First-principles data

[ωB97M-V//ωB97X-D3(BJ)] reaction As(SH)3(g) + e⁻ → As(SH)2⁺(g) + SH(g) + 2e⁻ (remark: not checked against measurements): E_th (thermochemical, 0 K) = 9.85 eV
[ωB97M-V//ωB97X-D3(BJ)] dissociative electron attachment to gas-phase GeH3(NiPr2) yielding H⁻ and GeH2(NiPr2) (remark: not checked against measurements): E_th (thermochemical, 0 K) = 2.55 eV
[PBE0-D3(BJ)//ωB97X-D3(BJ)] gas-phase dissociative ionization e⁻ + WCl5(OiPr) → WCl4(OiPr)⁺ + Cl + 2 e⁻ (remark: not checked against measurements): E_th (thermochemical, 0 K) = 10.13 eV
[PBE0-D3(BJ)//ωB97X-D3(BJ)] gas-phase DI channel e⁻ + RuCl3Br → 2e⁻ + RuCl3⁺ + Br (remark: not checked against measurements; a ground state's spin is unsure): E_th (thermochemical, 0 K) = 11.47 eV
[r2SCAN-D4//ωB97X-D3(BJ)] dissociative electron ionisation of isolated B(CF3)2 (products: B(CF3), CF3⁺, 2 e⁻) (remark: not checked against measurements): E_th (thermochemical, 0 K) = 12.67 eV
[B2GP-PLYP-D3(BJ)//ωB97X-D3(BJ)] gas-phase reaction e + SnH(SiH3) → Sn(SiH3) + H⁺ + 2e (remark: not checked against measurements): E_th (thermochemical, 0 K) = 16.04 eV
[PBE0-D3(BJ)//ωB97X-D3(BJ)] gas-phase dissociative ionization e⁻ + IrMe → Ir⁺ + CH3 + 2 e⁻ (remark: not checked against measurements; a ground state's spin is unsure): E_th (thermochemical, 0 K) = 11.62 eV
[r2SCAN-D4//ωB97X-D3(BJ)] the gas-phase dissociative ionization e⁻ + SnMeI2 → SnI2 + CH3⁺ + 2 e⁻ (remark: not checked against measurements): E_th (thermochemical, 0 K) = 11.19 eV
[CCSD(T)//ωB97X-D3(BJ)] electron-impact ion-pair formation from gas-phase Al(O)H giving AlH⁺ and O⁻ (remark: not checked against measurements): E_th (thermochemical, 0 K) = 12.11 eV
[CCSD(T)//ωB97X-D3(BJ)] the gas-phase dissociative ionization e⁻ + In(OH) → In⁺ + OH + 2 e⁻ (remark: not checked against measurements): E_th (thermochemical, 0 K) = 9.80 eV
[PBE0-D3(BJ)//ωB97X-D3(BJ)] the gas-phase ion-pair formation e⁻ + InHCl2 → InHCl⁺ + Cl⁻ + e⁻ (remark: not checked against measurements): E_th (thermochemical, 0 K) = 7.74 eV
[CCSD(T)//ωB97X-D3(BJ)] gas-phase reaction e + HfOI → HfI + O⁺ + 2e (remark: not checked against measurements): E_th (thermochemical, 0 K) = 21.11 eV
[ωB97M-V//ωB97X-D3(BJ)] gas-phase dissociative ionization e⁻ + Ta(NtBu)(OH)2 → Ta(OH)2 + NtBu⁺ (rearranged) + 2 e⁻ (remark: not checked against measurements; a ground state's spin is unsure): E_th (thermochemical, 0 K) = 11.56 eV
[B2GP-PLYP-D3(BJ)//ωB97X-D3(BJ)] gas-phase dissociative ionization e⁻ + SiF4(thf) → SiF3(thf)⁺ + F + 2 e⁻, thf: tetrahydrofuran (remark: not checked against measurements): E_th (thermochemical, 0 K) = 11.70 eV
[PBE0-D3(BJ)//ωB97X-D3(BJ)] the gas-phase dissociative electron attachment e⁻ + Ta(NtBu)(NEtMe) → Ta(NtBu) + NEtMe⁻ (remark: not checked against measurements): E_th (thermochemical, 0 K) = 3.19 eV
[B2GP-PLYP-D3(BJ)//ωB97X-D3(BJ)] the gas-phase dissociative ionization e⁻ + CHCl=CHCl → CHClCCl + H⁺ + 2 e⁻, parent molecule: (Z)-1,2-dichloroethylene (remark: this method's mean absolute error is over its lab check's limit): E_th (thermochemical, 0 K) = 18.18 eV